[PBEsol at r²SCAN's lattice] bixbyite In2O3, complex of a C atom occupying an O lattice site and a N atom occupying an O lattice site, defect charge +3, C1 point symmetry: d(C–N) at the defect = 1.300 Å
[HSE06 on r²SCAN geometries] amorphous InGaZnO4 (cooled at 270 K/ps), In atom (with a share of the trapped electrons; neighbours O at 2.07, 2.07 and 2.14 Å; nearest metal In at 2.66 Å; 2.84 Å from the defect) at an O vacancy holding one H (charge -1; as H on metal; the missing O was bonded to 1 In, 1 Ga and 1 Zn; nearest metals Zn at 1.5 Å, Ga at 2.0 Å, In at 2.8 Å, In at 3.2 Å and Ga at 3.3 Å) (remark: such values missed their lab check, which had only other elements; a learned potential made the glass; it may ionize in a larger cell; metals trap two of the electrons, and in HSE06 such forms are almost never as stable as charge +1): quadrupole coupling constant C_Q of ¹¹⁵In = 282 MHz, asymmetry parameter η of the electric field gradient tensor = 0.40
[DD-PBE0] one added water molecule (whole or as two hydroxyls) in amorphous In-Ga oxide (In:Ga = 1:1), at a site beside a void where it rests at charge 0 as two hydroxyls, with O bonded to Ga at 1.86 Å, In at 2.05 Å, and O bonded to In at 2.12 Å, In at 2.17 Å (remark: a learned potential made the glass; not checked against measurements, and a related check on crystals missed; one site in one model; includes a lasting rearrangement of the glass): E_2OH − E_molecule = -0.55 eV
[LAK + Landauer transport] interstitial carbon at an asymmetric 64° grain boundary in hexagonal close-packed ruthenium, boundary planes (8 -9 1 12)/(3 2 -5 -18), site ranked 32 of 106 by stability with a machine-learned interatomic potential (1 = most stable), 0.8 solute atoms/nm² (remark: the same calculation in r2SCAN missed its lab check on pure metals' clean boundaries): impurity-induced excess boundary resistance (resistance × area) = 0.020 fΩ m², specific resistance (resistance × area) = 0.719 fΩ m², average electron reflection coefficient, incident from the (8 -9 1 12) grain = 54.5 %, average electron reflection coefficient, incident from the (3 2 -5 -18) grain = 56.4 %, ballistic Landauer conductance per unit area = 0.7718 ×10¹⁵ S/m²
[r²SCAN+rVV10] M-phase (P21/c) HfO2 (010) film with 2 layers of metal ions and vacuum on both sides, without adsorbed species (remark: not checked against measurements; it may have no barrier to the lower form; only metastable): surface energy σ (mean of both faces) = 2.6 J/m2, energy difference E − Em (m: bulk monoclinic P21/c phase) = 2120.8 meV per cation, E_rel with respect to the lowest minimum located for this film = 1130 meV per cation, magnitude of the vacuum-level step across the film = 0.01 eV
[r²SCAN-D4//ωB97X-D3(BJ)] the gas-phase dissociation ZrHF2 → ZrF2 + H (remark: not checked against measurements; a ground state's spin is unsure): bond dissociation energy at 0 K = 3.12 eV
[transition-state theory on HSE06-D3(BJ)//r²SCAN+rVV10] α-cristobalite SiO2(101) with 4.9 single silanols per nm², MoOCl4 adsorbed, 1.63 nm² cell, gas at 10 Pa (remark: not checked against measurements): base-10 logarithm of the equilibrium fractional coverage of the intact adsorbate at 250 °C, without reactions = -4.7
[transition-state theory on HSE06-D3(BJ)//r²SCAN+rVV10 (no better than guessing on published processes)] Si(110), with one H on each top Si atom versus amorphous SiO2 with 4.1 OH per nm², initial uptake of AsH3 with no inhibitor, precursor partial pressure 10 Pa (remark: r2SCAN+rVV10 missed its lab check on sticking probabilities; first steps on ideal surfaces, not a film's selectivity; one patch of a glass that a learned potential made; the limits are for a further step that takes 1 s or no time; the slab has a lower form; this approach missed its lab check on selectivity): lower limit of log10 of the uptake rate on H-terminated Si(110) over that on SiO2 (400 °C) = -0.6, lower limit of log10 of the uptake rate on H-terminated Si(110) over that on SiO2 (500 °C) = -0.5, lower limit of log10 of the uptake rate on H-terminated Si(110) over that on SiO2 (600 °C) = -0.4, upper limit of log10 of the uptake rate on H-terminated Si(110) over that on SiO2 (400 °C) = 4.0, upper limit of log10 of the uptake rate on H-terminated Si(110) over that on SiO2 (500 °C) = 3.5, upper limit of log10 of the uptake rate on H-terminated Si(110) over that on SiO2 (600 °C) = 3.1
[PBEsol] lone Ir adatom on stepped Rh(111) at the B step (triangular microfacet) (remark: the adatom is metastable, as it's lower once it enters or rearranges the surface): energy change for attachment to the step from the lower terrace, relative to the terrace site = -1.331 eV
[optB88-vdW//rev-vdW-DF2] reaction CH3C(O)CC(CH3)O* + O* → CH3C(O)CC(CH2)O* + OH* on the Ir(211) surface (remark: not checked against measurements): energy of reaction with all species adsorbed separately = 0.28 eV
[CCSD(T)-corrected RPA+rSE//r²SCAN+rVV10] trimethylaluminum on Si(100)(2×1) with each dimer atom capped by one Cl, molecular adsorbate, areal density 0.85 nm⁻² (remark: not checked against measurements; counts from the monomer, though the vapour can be largely dimers; at best metastable, as a reacted form is lower in r2SCAN+rVV10): electronic adsorption energy ΔE_ads, exothermic negative = -0.36 eV
[HSE06] 4H-SiC (P63mc), F on C's site next to a vacancy of Si, on the hexagonal site of Si and the quasi-cubic site of C, net spin 1 μB at charge -2 and 0 μB at charge -3, in a metastable form at charge -3: generalised configuration coordinate offset ΔQ between the -2 and -3 charge states = 0.92 amu^½ Å, largest atomic displacement between the -2 and -3 charge states = 0.09 Å
[r²SCAN+rVV10 + harmonic transition-state theory on rescaled r²SCAN geometries and vibrations] Cu (Fm-3m), O diffusing interstitially, H2O and H2 partial pressures of 1 bar each, dilute-solution approximation, compound formation neglected (remark: the same calculation in r2SCAN missed its lab check on diffusivities): log10 P (permeability in atoms/m/s, T = 100 °C) = -19.7, log10 P (permeability in atoms/m/s, T = 400 °C) = -1.7, log10 P (permeability in atoms/m/s, T = 800 °C) = 6.7
[r²SCAN+rVV10] (La, Al) co-substituted perovskite SrTiO3 (3 La on Sr sites and 3 Al on Ti sites per 8 formula units), single quasirandom atomic arrangement, relaxed to σij = 0 (remark: not checked against measurements): E_form from 0.625 perovskite-type SrTiO3 and 0.375 perovskite-type LaAlO3 = 46.5 meV per formula unit
[r²SCAN on HSE06 geometries] baddeleyite (ZrO2), Cl atom occupying an O lattice site, charge 0, spin 1/2, on the O site with 3 Zr at a mean 2.09 Å, about C1 symmetry, nucleus: Zr with 7 O at 2.06 to 2.30 Å, 3.3 Å from the atom with the most spin (remark: hardly checked against measurements for such a metal; much of the isotropic part may be the PAW potential's error; the isotropic part is numerically unsure by about 3 MHz; the orbital term is left out, and may be large; the isotropic part lacks core polarization; in a test radical the isotropic part was over 25% off the all-electron value): isotropic ⁹¹Zr HFCC = 4.98 MHz